Calculated properties

Q: What does r²SCAN+rVV10 give for wurtzite ZnO co-doped with Na (8.33% of cation sites) and Y (8.33% of cation sites) (no applied stress, one SQS realization with cell contents Zn40Na4Y4O48)?
A: The mean BEC of Zn perpendicular to c is 2.06 e, the mean Z*_zz of Zn (z ∥ c) is 2.09 e, the mean BEC of Na perpendicular to c is 1.01 e, the mean Z*_zz of Na (z ∥ c) is 1.08 e, the mean BEC of Y perpendicular to c is 3.41 e and the mean Z*_zz of Y (z ∥ c) is 3.61 e.

Q: What does r²SCAN+rVV10 give for wurtzite ZnO with Ti on 4.17% of the cation sites and compensating vacancies on 4.17% of the cation sites (stress-free, one quasi-random Zn44Ti2O48 cell)?
A: The mean BEC of Zn perpendicular to c is 2.08 e, the mean Z*_zz of Zn (z ∥ c) is 2.13 e, the mean BEC of Ti perpendicular to c is 3.57 e, the mean Z*_zz of Ti (z ∥ c) is 3.82 e, the mean BEC of O perpendicular to c is -2.05 e and the mean Z*_zz of O (z ∥ c) is -2.11 e.

Task: estimate the r²SCAN+rVV10 result for wurtzite Zn0.67Mg0.33O with Ca on 4.17% of the cation sites (stress-free, one quasi-random Zn30Mg16Ca2O48 cell).
Answer: mean BEC of Zn perpendicular to c 2.01 e, mean Z*_zz of Zn (z ∥ c) 2.05 e, mean BEC of Mg perpendicular to c 1.88 e, mean Z*_zz of Mg (z ∥ c) 1.96 e, mean BEC of Ca perpendicular to c 2.22 e and mean Z*_zz of Ca (z ∥ c) 2.30 e

Task: estimate the r²SCAN+rVV10 result for wurtzite-structure Zn0.67Mg0.33O with 2.08% cation-site occupancy by cerium and 2.08% charge-compensating metal-site vacancies (no applied stress, one SQS realization with cell contents Zn30Mg16CeO48).
Answer: mean BEC of Zn perpendicular to c 2.01 e, mean Z*_zz of Zn (z ∥ c) 2.06 e, mean BEC of Mg perpendicular to c 1.90 e, mean Z*_zz of Mg (z ∥ c) 1.98 e, mean BEC of Ce perpendicular to c 4.77 e and mean Z*_zz of Ce (z ∥ c) 5.28 e

Task: estimate the r²SCAN+rVV10 result for Mg-substituted wurtzite ZnS (8.33% cation-site substitution) (no applied stress, one SQS realization with cell contents Zn44Mg4S48).
Answer: mean BEC of Zn perpendicular to c 1.92 e, mean Z*_zz of Zn (z ∥ c) 2.01 e, mean BEC of Mg perpendicular to c 1.94 e, mean Z*_zz of Mg (z ∥ c) 2.03 e, mean BEC of S perpendicular to c -1.92 e and mean Z*_zz of S (z ∥ c) -2.02 e

Q: What does r²SCAN+rVV10 give for wurtzite ZnO with Be on 33.3% of the cation sites (stress-free, one quasi-random Zn32Be16O48 cell)?
A: The mean BEC of Zn perpendicular to c is 2.02 e, the mean Z*_zz of Zn (z ∥ c) is 2.10 e, the mean BEC of Be perpendicular to c is 1.92 e, the mean Z*_zz of Be (z ∥ c) is 1.96 e, the mean BEC of O perpendicular to c is -1.99 e and the mean Z*_zz of O (z ∥ c) is -2.05 e.

Q: What does r²SCAN+rVV10 give for Be-substituted wurtzite Zn0.67Mg0.33O (8.33% cation-site substitution) (no applied stress, one SQS realization with cell contents Zn28Mg16Be4O48)?
A: The mean BEC of Zn perpendicular to c is 1.99 e, the mean Z*_zz of Zn (z ∥ c) is 2.04 e, the mean BEC of Mg perpendicular to c is 1.90 e, the mean Z*_zz of Mg (z ∥ c) is 1.98 e, the mean BEC of Be perpendicular to c is 1.94 e and the mean Z*_zz of Be (z ∥ c) is 1.97 e.

Task: estimate the r²SCAN+rVV10 result for wurtzite ZnO with Mg on 50% of the cation sites ((0001) film at -2% biaxial strain, one quasi-random Zn24Mg24O48 cell).
Answer: mean BEC of Zn perpendicular to c 1.95 e, mean Z*_zz of Zn (z ∥ c) 2.04 e, mean BEC of Mg perpendicular to c 1.87 e, mean Z*_zz of Mg (z ∥ c) 1.93 e, mean BEC of O perpendicular to c -1.91 e and mean Z*_zz of O (z ∥ c) -1.98 e

Task: estimate the r²SCAN+rVV10 result for wurtzite-structure Zn0.67Mg0.33O with 8.33% cation-site occupancy by yttrium and 4.17% charge-compensating metal-site vacancies (no applied stress, one SQS realization with cell contents Zn26Mg16Y4O48).
Answer: mean BEC of Zn perpendicular to c 2.01 e, mean Z*_zz of Zn (z ∥ c) 2.04 e, mean BEC of Mg perpendicular to c 1.89 e, mean Z*_zz of Mg (z ∥ c) 1.98 e, mean BEC of Y perpendicular to c 3.43 e and mean Z*_zz of Y (z ∥ c) 3.69 e

Task: estimate the r²SCAN+rVV10 result for wurtzite ZnO co-doped with Li (8.33% of cation sites) and Al (8.33% of cation sites) (no applied stress, one SQS realization with cell contents Zn40Li4Al4O48).
Answer: mean BEC of Zn perpendicular to c 2.05 e, mean Z*_zz of Zn (z ∥ c) 2.09 e, mean BEC of Li perpendicular to c 1.02 e, mean Z*_zz of Li (z ∥ c) 1.06 e, mean BEC of Al perpendicular to c 2.70 e and mean Z*_zz of Al (z ∥ c) 2.72 e

Task: estimate the r²SCAN+rVV10 result for Be-substituted wurtzite ZnO (8.33% cation-site substitution) (no applied stress, one SQS realization with cell contents Zn44Be4O48).
Answer: mean BEC of Zn perpendicular to c 2.07 e, mean Z*_zz of Zn (z ∥ c) 2.12 e, mean BEC of Be perpendicular to c 1.96 e, mean Z*_zz of Be (z ∥ c) 1.99 e, mean BEC of O perpendicular to c -2.06 e and mean Z*_zz of O (z ∥ c) -2.11 e

Q: What does r²SCAN+rVV10 give for Be-substituted wurtzite ZnO (25% cation-site substitution) ((0001) growth plane, +1% biaxial strain, disorder represented by a single quasi-random Zn36Be12O48 supercell)?
A: The mean BEC of Zn perpendicular to c is 2.05 e, the mean Z*_zz of Zn (z ∥ c) is 2.11 e, the mean BEC of Be perpendicular to c is 1.95 e, the mean Z*_zz of Be (z ∥ c) is 1.95 e, the mean BEC of O perpendicular to c is -2.02 e and the mean Z*_zz of O (z ∥ c) is -2.07 e.

Task: estimate the r²SCAN+rVV10 result for Mg-doped wurtzite ZnO with Mg on 25% of cation sites, confined to alternate (0001) planes (unstrained Zn36Mg12O48 supercell).
Answer: mean BEC of Zn perpendicular to c 2.05 e, mean Z*_zz of Zn (z ∥ c) 2.05 e, mean BEC of Mg perpendicular to c 1.86 e, mean Z*_zz of Mg (z ∥ c) 2.03 e, mean BEC of O perpendicular to c -2.00 e and mean Z*_zz of O (z ∥ c) -2.05 e

Task: estimate the r²SCAN+rVV10 result for wurtzite Al0.67Sc0.33N co-doped with Zn (8.33% of cation sites) and Si (8.33% of cation sites) (no applied stress, one SQS realization with cell contents Al24Sc16Si4Zn4N48).
Answer: mean BEC of Zn perpendicular to c 1.84 e, mean Z*_zz of Zn (z ∥ c) 2.00 e, mean BEC of N perpendicular to c -2.76 e and mean Z*_zz of N (z ∥ c) -2.93 e

Q: What does r²SCAN+rVV10 give for wurtzite ZnO co-doped with Li (16.7% of cation sites) and Sc (16.7% of cation sites) (no applied stress, one SQS realization with cell contents Zn32Li8Sc8O48)?
A: The mean BEC of Zn perpendicular to c is 2.04 e, the mean Z*_zz of Zn (z ∥ c) is 2.09 e, the mean BEC of Li perpendicular to c is 1.02 e, the mean Z*_zz of Li (z ∥ c) is 1.05 e, the mean BEC of Sc perpendicular to c is 3.27 e and the mean Z*_zz of Sc (z ∥ c) is 3.58 e.